First-principles data

## cuspidine-type La4Ga2O9, neutral La monovacancy, in the lanthanum-rich limit, 4e position at fractional coordinates 0.17, 0.62, 0.57
r2SCAN results
unrelaxed formation energy: 15.52 eV
change of net moment: 1 μB

## Cu1 O6 V2 (P-1), neutral O monovacancy, 2i site at (0.08, 0.87, 0.75), O-rich conditions
r2SCAN results
unrelaxed formation energy: 3.99 eV
change of net moment: -2 μB

## C1 N7 Ti8 (Fm-3m), neutral Ti monovacancy, 8c site (0.25, 0.25, 0.25), under Ti-rich conditions
r2SCAN results
unrelaxed formation energy: 4.15 eV
change of net moment: 0.0 μB

## Au1 Si3 Sr1 (I4mm), neutral Au monovacancy, Au-rich growth conditions
r2SCAN results
unrelaxed formation energy: 2.49 eV

## InSbSe2 (R-3m), neutral Sb vacancy, Sb-rich
r2SCAN+rVV10 results
unrelaxed formation energy: 0.35 eV

## As3 Ga4 Sb1 (P-43m), neutral Sb monovacancy, Sb-rich growth conditions
r2SCAN+rVV10 results
unrelaxed formation energy: 3.57 eV

## rock-salt MgS (Fm-3m), neutral Mg vacancy, Mg-rich
r2SCAN results
unrelaxed formation energy: 6.39 eV
change of net moment: 0.0 μB

## Cu3 P1 S4 (Pmn2_1), neutral S monovacancy, Wyckoff position 2a at (0, 0.14, 0.62), S-rich limit
r2SCAN results
unrelaxed formation energy: 2.53 eV
change of net moment: 0.0 μB

## Cu3 O6 W1 (Pa-3), neutral O monovacancy, 24d (0.09, 0.72, 0.7), O-rich chemical potentials
r2SCAN results
unrelaxed formation energy: 3.69 eV
change of net moment: 2 μB

## rhombohedral WS2, neutral S monovacancy, Wyckoff position 3a at (0, 0, 0.25), S-rich limit
r2SCAN+rVV10 results
unrelaxed formation energy: 3.46 eV
change of net moment: 0.0 μB

## La2Au4Ga3Al (P-4m2), neutral Al vacancy, Al-rich
r2SCAN results
unrelaxed formation energy: 1.80 eV

## Sr5Al9 (R-3m), neutral Sr vacancy, site 3a at 0 0 0, Sr-rich
r2SCAN results
unrelaxed formation energy: 2.13 eV